First-principles data

* Zn3SSe2 (I-4m2): PBEsol harmonic average of the effective mass of holes over crystal directions 0.273 mₑ
* Sc2InAlN4 (Pmmm), at 5 GPa: PBE harmonic average of the effective mass of holes over crystal directions 0.405 mₑ
* La2Zr2O7 pyrochlore: PBEsol (remark: doubtful) harmonic average of the effective mass of holes over crystal directions 0.803 mₑ
* CdSn3O4 (P3m1, #156): PBEsol (remark: doubtful) harmonic average of the effective mass of holes over crystal directions 4.180 mₑ
* Pb2ZrSnO6 (P4mm, #99): PBE (remark: doubtful) harmonic average of the effective mass of holes over crystal directions 1.211 mₑ
* CdZn2S2Te (Imm2): PBEsol+D3 harmonic average of the effective mass of holes over crystal directions 0.517 mₑ
* CsGeCl3 (R3m, #160): PBEsol harmonic average of the effective mass of holes over crystal directions 0.145 mₑ
* SrBiO2I (Cmcm, #63): r2SCAN harmonic average of the effective mass of holes over crystal directions 1.660 mₑ
* YInTe2Cl2, sheet: PBE harmonic average of the effective mass of holes over crystal directions 0.726 mₑ
* Sc2O3 (R-3c, #167), at 6 GPa: PBE (remark: doubtful) harmonic average of the effective mass of holes over crystal directions 1.375 mₑ
* Rb5SeCl3 (P-62m): LDA (remark: doubtful) harmonic average of the effective mass of holes over crystal directions 1.526 mₑ
* AlB3N4 (Imm2), at 6 GPa: PBE+D4 (remark: doubtful) harmonic average of the effective mass of holes over crystal directions 1.132 mₑ
* Ca2BiTaO6 (I4/m): PBE harmonic average of the effective mass of holes over crystal directions 0.466 mₑ
* BaSnP2O8 (C2/m), +2.4% uniaxial strain along [001], other dimensions held: PBEsol (remark: doubtful) harmonic average of the effective mass of holes over crystal directions 2.293 mₑ
* K4ZnHgCl8 (Pm): PBEsol (remark: doubtful) harmonic average of the effective mass of holes over crystal directions 1.315 mₑ
* SrC2-II (C2/c, #15), -3% [001] uniaxial strain, lateral dimensions fixed: rSCAN (remark: doubtful) harmonic average of the effective mass of holes over crystal directions 3.036 mₑ
* ordered AlAs0.75Sb0.25 (R3m, #160): PBE harmonic average of the effective mass of holes over crystal directions 0.246 mₑ
* ordered Ba3Si0.5Ge0.5O5 (I-42m, #121), biaxially strained by +1% in the (110) plane: r2SCAN (remark: doubtful) harmonic average of the effective mass of holes over crystal directions 1.221 mₑ
* Y2CdSe4 (P3m1), at 0.5 GPa: revTPSS harmonic average of the effective mass of holes over crystal directions 1.814 mₑ
* InBiC3N6 (R3c, #161): r2SCAN harmonic average of the effective mass of holes over crystal directions 2.444 mₑ
* Cs2SnBr6 (Fm-3m, #225), fixed Cs2SnI6 cell: rVV10 (remark: doubtful) harmonic average of the effective mass of holes over crystal directions 1.730 mₑ
* InB5N6 (P-62m, #189): rev-vdW-DF2 (remark: doubtful) harmonic average of the effective mass of holes over crystal directions 0.752 mₑ
* GaBNP (P-6m2, #187), biaxially strained by +1% in the (0001) plane: PBE+D3(BJ) harmonic average of the effective mass of holes over crystal directions 0.257 mₑ, E(ε) − E(0) 5.047 meV per atom, avg. in-plane stress (+ = tension) 5.203 GPa
* cubic perovskite CsPbF3, at 2 GPa: PBE harmonic average of the effective mass of holes over crystal directions 0.347 mₑ, G_VRH 17.96 GPa, VRH-averaged elastic modulus E 47.95 GPa, C11 98.31 GPa, C12 23.44 GPa